First-principles data

Task: estimate the TASK on r2SCAN geometries result for H_O-doped Zn$_2$SnO$_4$ (P$_{4122}$) at 1.56% O-site occupancy, 7.7×10²⁰ cm⁻³ (periodic array of neutral dopants, site beside 3 Zn and 1 Sn, at the undoped r2SCAN lattice, site symmetry 1, no SOC) (remark: not checked against measurements).
Answer: band velocity relative to the undoped band's (corrected for the array's band folding, at the Fermi surface) 0.80, spectral weight kept by the unfolded band (at the Fermi surface) 81 %, share of the band on H (at the Fermi surface) 0.7 % and share of the band on the replaced atom before doping (at the Fermi surface) 0.8 %

Task: estimate the r2SCAN+rVV10 result for GaMe3 adsorbed on bare β-Si3N4(10-10) (coverage 0.76 per nm², intact) (remark: partly dissociated, with a bond stretched by over 18%; at best metastable, as a reacted form is lower in r2SCAN+rVV10).
Answer: deformation energy of the surface 0.77 eV, deformation energy of the adsorbate 2.58 eV, interaction energy of the deformed adsorbate and surface -4.79 eV and nonlocal dispersion term of the adsorption energy -0.29 eV

Q: What does r2SCAN + transition-state theory with a kT/h prefactor give for an O vacancy near the interface of GeO2 on Ge(001) (1.9 Å into the amorphous GeO2 from interface 1, total charge 0, reaction: Ge-Ge + HF → Ge-F + H-Ge) (remark: one path at one site in one model; an end point may not be fully relaxed; the products have a lower arrangement; not checked against measurements)?
A: The log10 of the zero-point-corrected reverse rate per second (at 125 °C) is -2.5 and the log10 of the zero-point-corrected reverse rate per second (at 400 °C) is 4.0.

Task: estimate the r2SCAN+rVV10 result for the short-circuited Au/PbTiO$_3$/Au heterostructure (tetragonal P4mm film, all layers (001)-oriented) (16-cation-plane film, TiO$_2$-terminated at the bottom and PbO-terminated at the top, Au (fcc) strained to the film in-plane lattice, sharp interfaces, single domain) (remark: not checked against measurements).
Answer: lower principal strain of the electrode to fit the film (positive if tensile) -5.7 % and higher principal strain of the electrode to fit the film (positive if tensile) -5.7 %

Task: estimate the rev-vdW-DF2 result for the transition state for diffusion of C into the Ni-terminated δ-Ni2Si(100) surface (axes b < a < c, 1.9 C atoms/nm², between its most stable site up to 2.15 Å deep and that 2.15 to 4.3 Å deep) (remark: the saddle leads to a state with a displaced host atom).
Answer: height of C above the clean surface's top atoms -2.52 Å, distance from C to the nearest Si 1.81 Å, distance from C to the nearest Ni 1.83 Å and Bader charge of C -1.30 e

Q: What does r2SCAN give for C_O with added H near the a-Al$_2$O$_3$/a-InGaZn$_4$O$_7$ interface (6.6 Å into the a-InGaZn$_4$O$_7$ from interface 1) (remark: one site in one model; the glass itself may hold the carrier; the passivant doesn't stay bonded at the defect; includes a wider rearrangement of the stack; an unsure charge correction; its depth differs with its charge; the same calculation in HSE06 missed its lab check)?
A: The transition level above valence band of amorphous InGaZn4O7 (+7/+5) is 0.94 eV.

Q: What does r2SCAN+rVV10 give for the band of the bend of OH bonded to two Hf (the higher in wavenumber of 2 such; one mode per cell) at the reacting site before the step N-H* + SiMe3(NMe2) → N-SiMe3* + HNMe2 on monoclinic HfO$_2$(001) after amination, bearing bridging NH$_2$ at 3.8 nm⁻² and bridging OH at 3.8 nm⁻² (in-plane cell area of 1.1 nm²) (remark: such values missed their lab check in r2SCAN+rVV10)?
A: The harmonic wavenumber is 1212 cm-1 and the harmonic wavenumber with D in place of H is 874 cm-1.

Task: estimate the r2SCAN+rVV10//rev-vdW-DF2 result for the reaction Sc(N(CH3)2)3* → Sc(CH3NCH2)(N(CH3)2)2* + H* on Al/Sc-terminated Al3Sc(111) precovered with 3.4 CH3CH(CH2)CH3 per nm² (2.03 nm² cell) (remark: the same calculation in rev-vdW-DF2 missed its lab check on clean surfaces' barriers).
Answer: activation barrier from the adsorbed reactant 1.26 eV and energy of the transition state relative to the gas-phase reactant 0.38 eV

Task: estimate the r2SCAN ΔSCF on r2SCAN+rVV10 geometries result for a Cl atom (bonded to Si; Cl-Si 2.04 Å; one of 4 alike) of intact adsorbed Si2Cl6 on bare Ge(100) in the p(2×2) buckled-dimer reconstruction (θ = 0.78 nm⁻²) (remark: its lab check passed, but had no case like this; at best metastable, as a reacted form is lower).
Answer: core-level Cl 2p3/2 binding energy (from the vacuum level of the adsorbate-free surface, calibrated to one measured line) 204.29 eV

Task: estimate the PBEsol on HSE06 geometries result for Nb replacing Si (Nb$_{Si}$) in 4H-SiC (4H polytype, charge 0, spin 1/2, on the quasi-cubic site of Si, about C1 symmetry, nucleus: Si with 4 C at 1.86 to 1.91 Å, 3.02 Å from the atom with the most spin) (remark: not fully relaxed; the isotropic part lacks core polarization).
Answer: isotropic ²⁹Si hyperfine coupling a -45.3 MHz and axial ²⁹Si hyperfine coupling b (A∥ = a + 2b) -1.02 MHz

Task: estimate the r2SCAN on r2SCAN+rVV10 geometries result for reacted Zr(NMe2)4 (turned into C8H25N4Zr (with H from the slab, on O)) on amorphous Al2O3 with 7.2 OH per nm² (coverage 0.45 per nm²) (remark: one small patch, and a learned potential made the glass; the surface is metastable, as it has a lower form; other products may be lower).
Answer: shift of the vacuum level by the adsorbate (relative to the adsorbate-free surface) -0.08 eV

Task: estimate the HSE06-D3(BJ)//r2SCAN+rVV10 result for the reaction Hf* + 4 F* + 3 H2(g) → HfH3F(g) + 3 HF(g) at the added Hf atom (originally bonded to 6 F) on HfF4(100) with one added HfF4 unit (1.52 nm² cell) (remark: r2SCAN+rVV10 missed its lab check on which materials etch).
Answer: overall reaction energy per atom removed 8.08 eV

Q: What does rev-vdW-DF2 give for gaseous Cr(C7H9O2)3 (C7H9O2 has SMILES CC(=O)C1=C([O-])CCC1) (from the solid, SG P21/c, 4 formula units in the primitive cell, packing transferred from the Al analogue (hypothetical))?
A: The dipole moment is 0.47 D and the mean Cr-O bond length is 1.963 Å.

Q: What does r2SCAN+rVV10 give for the band of the antisymmetric Ga-F stretch of F bonded to two Ga (4 modes per cell) on fluorinated β-Ga2O3(010), with 2.9 terminal F and 8.7 bridging F per nm² (1.4 nm² cell) (remark: such values missed their lab check in r2SCAN+rVV10; noisy force constants)?
A: The harmonic wavenumber of the band's lowest mode is 542 cm-1 and the harmonic wavenumber of the band's highest mode is 552 cm-1.

Q: What does DD-PBE0 on HSE06 geometries give for a vacancy–Ca defect pair (Va$_{N}$–Ca$_{Al}$) in wurtzite AlN (P6$_3$mc, no. 186) (charge -1, spin 1/2, about C1 symmetry, nucleus: N with 4 Al at 1.91 to 1.92 Å and 1 Ca at 2.95 Å, 1.92 Å from the atom with the most spin)?
A: The isotropic ¹⁴N hyperfine coupling a is 24.4 MHz, the axial ¹⁴N hyperfine coupling b (A∥ = a + 2b) is 2.07 MHz, the quadrupole coupling eQVzz/h of ¹⁴N is 0.14 MHz and the net spin on the atom (in its Voronoi cell) is 0.049 electrons.

Task: estimate the rev-vdW-DF2 result for the reaction TiCl$_4$(g) + 4 Si$_2$H$_6$(g) → TiSi$_2$(s) + 2 SiCl$_2$(g) + 4 H$_2$(g) + 4 SiH$_4$(g) (remark: this method missed its lab check, putting depositions too far uphill).
Answer: electronic reaction energy 1.88 eV, reaction free energy with each gas at 1 bar (200 °C) -1.03 eV, reaction free energy with each gas at 1 bar (300 °C) -1.57 eV and reaction free energy with each gas at 1 bar (400 °C) -2.10 eV

Task: estimate the r2SCAN+rVV10 result for the Ru_n cluster (n = 4) on silylated α-cristobalite SiO$_2$(101) (OSiMe3 coverage 2.4 nm⁻², OH coverage 2.4 nm⁻²) (lowest-energy flat-lying configuration) (remark: may include a change of the surface itself; an atom lies within the surface; the flat form isn't level).
Answer: shortest Ru-Ru distance within the cluster 2.22 Å, shortest distance to a surface H atom 2.06 Å, net Bader charge on the cluster 0.19 e, net Hirshfeld spin moment on the cluster 0.0 μB and adhesion energy against the free cluster frozen in this shape (positive if bound) 2.23 eV

Task: estimate the ωB97M-V/SMD//B3LYP-D4 result for the aqueous cleavage of the In-P bond of In(OH)2(H2O)-PH2 (a cluster model of InP) by OH⁻ (no further explicit waters, etchant at 1 mol/L, hydrolysis) (remark: this method missed its lab check; in ωB97M-V/SMD it lies below a neighboring minimum, so is no barrier from that side; includes the metal's uptake of water; the metal may hold too few waters; with so few waters the separated reactants lie too high, so the etchant seems too reactive).
Answer: Gibbs energy of the second transition state relative to the separated reactants (H transfer, 25 °C) 18.7 kJ/mol

Task: estimate the r2SCAN result for Au replacing Si (Au$_{Si}$) in IrSi (Pnma, no. 62) (remark: not checked against measurements).
Answer: solution energy (against bulk Au and bulk Si) 3.44 eV

Q: What does LC-ωPBE-D3(BJ)/SMD//B3LYP-D4 give for the aqueous reaction HOOCCOOH + Ge(OH)3(OSiH3) → Ge(OH)3(OC(O)(C(O)(OH))) + SiH3(OH) (pure water as a continuum only, non-dissociated solutes at 1 mol/L) (remark: checked against only a few measurements)?
A: The Gibbs energy of reaction at 25 °C is 14.5 kJ/mol.

Task: estimate the PBEsol ΔSCF on r2SCAN+rVV10 geometries result for an O atom (bonded to Ru; one of 3 alike) of intact adsorbed RuO4 on fluorinated wurtzite ZnO(10$\bar{1}$0) with 11.9 F per nm² (θ = 0.75 nm⁻²) (remark: its lab check passed, but had no case like this; the surface is metastable, as it has a lower form; less sure, as electrons probably drifted into a level that the hole pulls down).
Answer: core-level O 1s binding energy (from the vacuum level of the adsorbate-free surface, calibrated to one measured line) 538.00 eV and core-level O 1s binding-energy shift (relative to the substrate's own line) 0.81 eV

Q: What does DD-PBE0 on HSE06 geometries give for a P–P defect pair (P$_{In}$–P$_{In}$) in zinc-blende InP (F$\bar{4}$3m, no. 216) (charge -1, spin 1/2, about C1 symmetry, nucleus: In with 4 P at 2.56 to 2.57 Å, 4.45 Å from the atom with the most spin) (remark: this charge is never the stable one; the isotropic part lacks core polarization)?
A: The isotropic ¹¹⁵In hyperfine coupling a is 116 MHz and the axial ¹¹⁵In hyperfine coupling b (A∥ = a + 2b) is 8.53 MHz.

Q: What does r2SCAN give for Gd-substituted wurtzite GaN (33.3% cation-site substitution) ((0001) thin film, in-plane biaxial strain +3%, one Ga$_{32}$Gd$_{16}$N$_{48}$ quasirandom supercell, homogeneous ferroelectric switching along the path through the planar h-BN-like configuration) (remark: not checked against measurements)?
A: The switching barrier is 249.8 meV per formula unit and the energy of the reversed state relative to the start, with the dopants left in place is -0.2 meV per formula unit.

Q: What does ωB97M-V/SMD//B3LYP-D4 with no outer waters give for the aqueous conversion of [Ce(C7H3NO4)(H2O)6]⁺ (capped square antiprismatic, doublet, ligand bound by 2 carboxyl O and 1 ring N) to [Ce(C7H3NO4)(H2O)4]⁺ (capped trigonal prismatic, doublet, ligand bound by 2 carboxyl O and 1 ring N) (balanced by liquid water; ligand, in any protonation state: dipicolinate) (remark: not checked against measurements)?
A: The standard Gibbs energy change at 25 °C is 13.7 kJ/mol.